Computed values

Crystal  Space group  Theory  Remark  d ln M/d ln V  Bulk modulus of elasticity [GPa]
Ba4Sr  R-3m  r²SCAN  -  0.18  9.2
PtNiTi2  P4/mmm, No. 123  r²SCAN  -  1.02  185
BiBa4S2  Cmcm, No. 63  r2SCAN+rVV10  -  0.06  32.4
Cr3Te2S2  C2/m, No. 12  r²SCAN  -  0.38  61.9
FeTb6Sb2  P-62m, No. 189  r2SCAN+rVV10  4f moments left out  0.87  63.4
Al4Rh5Ni  P4/mmm, No. 123  r²SCAN  -  0.67  216
RhSc6Sb2  P-62m, No. 189  r²SCAN  -  0.58  80.4
TiAlCa2O6  C2/m, No. 12  r²SCAN  -  0.35  181
SnFeSr2O6  Fm-3m, No. 225  r2SCAN+U  -  0.31  159
Mo3V3Ti  P-1, No. 2  r²SCAN  -  8.87  192
Al4CoGd2Ge2  I4/mmm, No. 139  r²SCAN  -  0.02  96.2
Mn3Se4  P-1, No. 2  r²SCAN  -  0.25  40.5
ZnCuIrFe  I-4m2, No. 119  r²SCAN  -  0.49  190
Sn2Pd4Ti3  P-3m1, No. 164  r²SCAN  -  0.83  151
InMgSr2  Cmcm, No. 63  r²SCAN  -  -0.06  27.1
ScHfCoRu  F-43m  r²SCAN  -  1.83  156
RhCoBi2O6  P21/c, No. 14  r2SCAN+U  -  0.44  115
CoHfGe2  P4/nmm, No. 129  r²SCAN  -  3.45  129
VTaCSe2  P3m1, No. 156  r2SCAN+rVV10  -  9.08  52.7
Pt9NiHf2  P4/mmm, No. 123  r²SCAN  -  1.05  243
InCoLa  C2/m, No. 12  r²SCAN  -  2.68  59.1
CoPd2  C2/m  r²SCAN  -  0.04  176
CuPd3Ni2  P4/mmm, No. 123  r²SCAN  -  0.55  183
CuCo2La2  Immm, No. 71  r²SCAN  -  1.57  69.1